Simulation summary

Q: What does transition-state theory on r2SCAN+rVV10 give for the reaction [C8H18O3P]* + Ru(tmm)(CO)3 → [C8H18O3P]Ru(tmm)(CO)2* + CO (Ru(tmm)(CO)3 = tricarbonyl(trimethylenemethane)ruthenium) at a full inhibitor layer of octylphosphonic acid (bound by OctPO3H2 → PC8H18O3* + ½ H2; 5.0 per nm²), less one molecule per cell, on clean TiN(100) (supercell area 1.78 nm², p$_{gas}$ = 10 Pa) (remark: not checked against measurements; from a constrained structure, not a true saddle; its electronic state is in doubt; with estimated vibrations)?
A: The log10 of the prefactor of the reaction from the adsorbed state in s⁻¹ at 250 °C is 11.3 and the log10 of the forward rate constant from the adsorbed state (s⁻¹) at 250 °C is -25.1.

Q: What does transition-state theory on r2SCAN+rVV10 give for the reaction O-[C6H11]* + Ru(EtCp)2 → O-Ru(EtCp)* + [C6H11]EtCp (Ru(EtCp)2 = bis(ethylcyclopentadienyl)ruthenium) at a full inhibitor layer of 3-hexyne (bound by hexyne + H* → C6H11*; 2.7 per nm²), less one molecule per cell, on Mo native oxide, modeled as a-MoO$_{3}$ with 4.1 OH/nm² (supercell area 1.46 nm², p$_{gas}$ = 10 Pa) (remark: not checked against measurements; one patch of a glass that a learned potential made; with estimated vibrations)?
A: The log10 of the prefactor of the reaction from the adsorbed state in s⁻¹ at 250 °C is 13.2 and the log10 of the forward rate constant from the adsorbed state (s⁻¹) at 250 °C is -20.7.

Q: What does transition-state theory on r2SCAN+rVV10 give for the reaction [C7H8N]* + Ru(tmm)(CO)3 → [C7H8N]Ru(tmm)(CO)2* + CO (Ru(tmm)(CO)3 = tricarbonyl(trimethylenemethane)ruthenium) at a full inhibitor layer of p-toluidine (bound by toluidine → C7H8N* + ½ H2; 1.9 per nm²) on pristine Ru(0001) (supercell area 1.57 nm², p$_{gas}$ = 10 Pa) (remark: not checked against measurements; an unconfirmed saddle; with estimated vibrations)?
A: The log10 of the prefactor of the reaction from the adsorbed state in s⁻¹ at 250 °C is 12.5 and the log10 of the forward rate constant from the adsorbed state (s⁻¹) at 250 °C is -2.1.

Task: estimate the transition-state theory on r2SCAN+rVV10 result for the reaction Cl* + PH2(tBu) → H* + PH(tBu)Cl (PH2(tBu) = (tert-butyl)phosphine) on Si$_{0.5}$Ge$_{0.5}$(100)-2×1 surface with one chlorine atom bonded to each end of every dimer (supercell area 1.22 nm², p$_{gas}$ = 10 Pa) (remark: this method missed its lab check on sticking probabilities; a lower path may exist; a lower, reacted state exists; one random arrangement of the alloy; with estimated vibrations).
Answer: log10 of the prefactor of the reaction from the adsorbed state in s⁻¹ at 250 °C 13.4 and log10 of the forward rate constant from the adsorbed state (s⁻¹) at 250 °C -7.4

Task: estimate the transition-state theory on r2SCAN+rVV10 result for the reaction [C3H7O]* + HfCl4 → Cl* + [C3H7O]HfCl3 at a full inhibitor layer of isopropanol (bound by iPrOH → C3H7O* + ½ H2; 4.0 per nm²) on pristine W(110) (supercell area 1.48 nm², p$_{gas}$ = 10 Pa) (remark: not checked against measurements; a higher saddle may lie on the way; an unconfirmed saddle; with estimated vibrations).
Answer: log10 of the prefactor of the reaction from the adsorbed state in s⁻¹ at 250 °C 11.3 and log10 of the forward rate constant from the adsorbed state (s⁻¹) at 250 °C -0.5

Task: estimate the transition-state theory on r2SCAN+rVV10 result for the reaction [C4H7O2]* + HfCp(NMe2)3 → NMe2* + [C4H7O2]Hf(C5H5)(NMe2)2* (HfCp(NMe2)3 = (cyclopentadienyl)tris(dimethylamido)hafnium) at a full inhibitor layer of butanoic acid (bound by nPrCOOH → C4H7O2* + ½ H2; 6.1 per nm²) on pristine Cu(111) (supercell area 1.48 nm², p$_{gas}$ = 10 Pa) (remark: not checked against measurements; a surface atom is drawn up, over an unknown barrier; from a constrained structure, not a true saddle; with estimated vibrations).
Answer: log10 of the prefactor of the reaction from the adsorbed state in s⁻¹ at 250 °C 12.7 and log10 of the forward rate constant from the adsorbed state (s⁻¹) at 250 °C -43.7

Q: What does transition-state theory on r2SCAN+rVV10 give for the reaction O-[C2H6ClSi]* + HfCl4 → O-HfCl3* + [C2H6ClSi]Cl at a full inhibitor layer of dichlorodimethylsilane (bound by SiMe2Cl2 + H* → SiC2H6Cl* + HCl; 3.3 per nm²), less one molecule per cell, on a-HfO$_{2}$ (6.7 OH/nm²) (supercell area 1.19 nm², p$_{gas}$ = 10 Pa) (remark: not checked against measurements; an unconfirmed saddle; one patch of a glass that a learned potential made; with estimated vibrations)?
A: The log10 of the prefactor of the reaction from the adsorbed state in s⁻¹ at 250 °C is 13.1 and the log10 of the forward rate constant from the adsorbed state (s⁻¹) at 250 °C is -5.9.

Q: What does transition-state theory on r2SCAN+rVV10 give for the reaction AlCl3 → AlCl2* + Cl* at a full inhibitor layer of butanethiol (bound by BuSH → C4H9S* + ½ H2; 5.9 per nm²), less one molecule per cell, on pristine Mo(110) (supercell area 1.54 nm², p$_{gas}$ = 10 Pa) (remark: not checked against measurements; from a constrained structure, not a true saddle; the top may be a constrained point on the way into the layer; with estimated vibrations)?
A: The log10 of the prefactor of the reaction from the adsorbed state in s⁻¹ at 250 °C is 12.9 and the log10 of the forward rate constant from the adsorbed state (s⁻¹) at 250 °C is 6.0.

Task: estimate the transition-state theory on r2SCAN+rVV10 result for the reaction Mo(PhEt)2 → C16H19Mo* + H* (by C-H scission; Mo(PhEt)2 = bis(ethylbenzene)molybdenum) on wurtzite-structure (B4) CoO(0001) with 5.7 bridging OH per nm², standing in for the native oxide of cobalt (supercell area 1.40 nm², p$_{gas}$ = 10 Pa) (remark: this method missed its lab check on sticking probabilities; a lower path may exist; a spin crossing wasn't calculated; a structure isn't fully relaxed; with estimated vibrations).
Answer: log10 of the prefactor of the reaction from the adsorbed state in s⁻¹ at 250 °C 13.7 and log10 of the forward rate constant from the adsorbed state (s⁻¹) at 250 °C -3.6

Q: What does transition-state theory on r2SCAN+rVV10 give for the reaction Si-H* + Ru(dmbd)(CO)3 → Si-Ru(CO)3(dmbd·H)* (Ru(dmbd)(CO)3 = tricarbonyl(2,3-dimethylbutadiene)ruthenium) on silicon (100)-(2×1) surface in which every dimer carries one OH group and one hydrogen atom (OH always on the same side of the row) (supercell area 1.18 nm², p$_{gas}$ = 10 Pa) (remark: this method missed its lab check on sticking probabilities; the saddle may be that of another motion; with estimated vibrations)?
A: The log10 of the prefactor of the reaction from the adsorbed state in s⁻¹ at 250 °C is 12.2 and the log10 of the forward rate constant from the adsorbed state (s⁻¹) at 250 °C is -1.4.

Q: What does transition-state theory on r2SCAN+rVV10 give for the reaction MoH(C5H5)2* + H2 → MoH2(C5H5)* + CpH on β-Si3N4(0001) with 6.0 OH and 6.0 NH per nm², carrying the product of O-H* + MoCp2H2 → O-MoH(C5H5)2* + H2 (supercell area 1.50 nm², p$_{gas}$ = 10 Pa) (remark: not checked against measurements; the slab has a lower form; with estimated vibrations)?
A: The log10 of the prefactor of the reaction from the adsorbed state in s⁻¹ at 250 °C is 10.5 and the log10 of the forward rate constant from the adsorbed state (s⁻¹) at 250 °C is -8.9.

Task: estimate the transition-state theory on r2SCAN+rVV10 result for the reaction MoO2Br* + H2 → (MoO2Br·H2)* (with its H-H bond parted) on hydroxylated monoclinic ZrO$_{2}$(-111), with 4.5 bridging OH per nm², carrying the product of O-H* + MoO$_{2}$Br$_{2}$ → O-MoO$_{2}$Br* + HBr (supercell area 1.33 nm², p$_{gas}$ = 10 Pa) (remark: not checked against measurements; with estimated vibrations).
Answer: log10 of the prefactor of the reaction from the adsorbed state in s⁻¹ at 250 °C 11.2 and log10 of the forward rate constant from the adsorbed state (s⁻¹) at 250 °C -5.0

Q: What does transition-state theory on r2SCAN+rVV10 give for the reaction [C5H4N]* + HfCl4 → Cl* + [C5H4N]HfCl3* at a full inhibitor layer of pyridine (bound by pyridine → C5H4N* + ½ H2; 5.2 per nm²) on distorted cubic TaN(100), bare (supercell area 1.54 nm², p$_{gas}$ = 10 Pa) (remark: not checked against measurements; from a constrained structure, not a true saddle; its electronic state is in doubt; the ideal slab's distortion is peculiar to this cell; the reference layer relaxed to a lower form; with estimated vibrations)?
A: The log10 of the prefactor of the reaction from the adsorbed state in s⁻¹ at 250 °C is 11.6 and the log10 of the forward rate constant from the adsorbed state (s⁻¹) at 250 °C is -26.4.

Task: estimate the transition-state theory on r2SCAN+rVV10 result for the reaction O-H* + MoF6 → O-MoF5* + HF at a full inhibitor layer of ethanol (bound by EtOH + OH* → C2H5O* + H2O; 5.4 per nm²) on amorphous Al2O3 with 7.2 OH per nm² (1.11 nm² cell, gas at 10 Pa) (remark: not checked against measurements; from a constrained structure, not a true saddle; one patch of a glass that a learned potential made; the slab has a lower form; with estimated vibrations).
Answer: log10 of the prefactor of the reaction from the adsorbed state in s⁻¹ at 400 °C 13.8

Q: What does transition-state theory on r2SCAN+rVV10 give for the reaction Ru(tmm)(CO)3 → Ru(tmm)(CO)2* + CO (Ru(tmm)(CO)3 = tricarbonyl(trimethylenemethane)ruthenium) at a full inhibitor layer of aniline (bound by aniline + OH* → C6H6N* + H2O; 3.8 per nm²) on disordered RuO$_{2}$ layer on Ru(0001), with 3.8 OH per nm² (a model of ruthenium's native oxide) (supercell area 1.57 nm², p$_{gas}$ = 10 Pa) (remark: not checked against measurements; from a constrained structure, not a true saddle; one patch of a glass that a learned potential made; with estimated vibrations)?
A: The log10 of the prefactor of the reaction from the adsorbed state in s⁻¹ at 250 °C is 12.8.

Q: What does transition-state theory on r2SCAN+rVV10 give for the reaction O-[C3H9Si]* + AlH3(NMe3) → O-AlH2(NMe3)* + [C3H9Si]H (AlH3(NMe3) = trihydrido(trimethylamine)aluminium) at a full inhibitor layer of (dimethylamino)trimethylsilane (bound by SiMe3(NMe2) + H* → SiC3H9* + C2H7N; 0.7 per nm²) on methylated a-SiO$_{2}$ representing SiOCH, with surface densities of 2.8 nm⁻² for Si-CH$_{3}$ and 1.4 nm⁻² for OH (supercell area 1.45 nm², p$_{gas}$ = 10 Pa) (remark: not checked against measurements; an unconfirmed saddle; one patch of a glass that a learned potential made; the slab may have a lower form; with estimated vibrations)?
A: The log10 of the prefactor of the reaction from the adsorbed state in s⁻¹ at 250 °C is 10.2 and the log10 of the forward rate constant from the adsorbed state (s⁻¹) at 250 °C is 2.2.

Q: What does transition-state theory on r2SCAN+rVV10 give for the reaction Mo(PhEt)2 → Mo(PhEt)* + PhEt (Mo(PhEt)2 = bis(ethylbenzene)molybdenum) on a-Si$_{2}$N$_{2}$O surface with 1.7 NH$_{2}$ nm⁻², 3.4 OH nm⁻² and 3.4 NH nm⁻² (supercell area 1.18 nm², p$_{gas}$ = 10 Pa) (remark: this method missed its lab check on sticking probabilities; a lower path may exist; a spin crossing wasn't calculated; a structure isn't fully relaxed; crowded by its periodic images; its edge-sharing tetrahedra may be unusually reactive; one patch of a glass that a learned potential made; the products lie above the transition state; the saddle may be that of another motion; the slab has a lower form; with estimated vibrations)?
A: The log10 of the prefactor of the reaction from the adsorbed state in s⁻¹ at 250 °C is 12.0 and the log10 of the forward rate constant from the adsorbed state (s⁻¹) at 250 °C is -15.8.